Simulation summary

iridium (Ir) (space group Fm-3m), substitutional Os (Os_Ir) by r2SCAN => Bader charge on Os 0.35 e, magnetic moment on the Os atom 0 μ_B, relaxation volume -0.2 Å^3, shortest osmium-iridium distance 2.70 Å
ditantalum carbide (Ta2C) (space group P-3m1), vacancy-mediated migration of Os, on Ta's site, paired with a vacancy of Ta by r2SCAN => net Bader charge of the Os atom in the transition state -1.24 e, transition-state osmium magnetic moment 0 μ_B, saddle-point relaxation volume -2.4 Å^3, minimum Os-Ta distance at the transition state 2.44 Å, minimum Os-C distance at the transition state 3.14 Å